Calculated properties

Calculations on Pt2SnPdSe8 (space group P-1) with HSE06+D3(BJ) yield an enthalpy of formation of -0.4 eV per atom.
With HSE06, we obtain for Fe6Sn3Si2Ge (space group Immm) an enthalpy of formation of 0.7 eV per atom.
Calculations on Sc3YAl8 (space group P3m1) with HSE06 (remark: doubtful: it includes the strain energy of another functional's geometry) yield an enthalpy of formation of -0.5 eV per atom.
With LDA, we obtain for PdCu5 (space group P-62m) an enthalpy of formation of 0.0 eV per atom.
Calculations on SrPbP (space group P4/nmm) with PBEsol yield an enthalpy of formation of -0.7 eV per atom.
Calculations on Hf2S2SeTe (space group P3m1) with LAK (remark: doubtful: it includes the strain energy of another functional's geometry) yield an enthalpy of formation of -1.5 eV per atom.
With BEEF-vdW, we obtain for TiTe4 (space group P4/mcc) an enthalpy of formation of -0.4 eV per atom.
With HSE06, we obtain for CdSiAs2 (space group P-4m2) (remark: doubtful: it includes the strain energy of another functional's geometry) an enthalpy of formation of -0.1 eV per atom. Measurements on CdSiAs2 (I-42d) find a formation enthalpy of -74.5 kJ/mol, or -0.193 eV/atom.
Calculations on Ni3Zn3Ge (space group R-3m) with HSE06 yield an enthalpy of formation of -0.2 eV per atom.
Calculations on TiNiSi4 (space group R-3m) with r²SCAN+rVV10 yield an enthalpy of formation of -0.4 eV per atom.
With r²SCAN+rVV10, we obtain for PbInFeF6 (space group P3m1) an enthalpy of formation of -2.4 eV per atom.
Calculations on Ti2GeC (space group R-3m) with vdW-DF3-opt2 yield an enthalpy of formation of -0.8 eV per atom.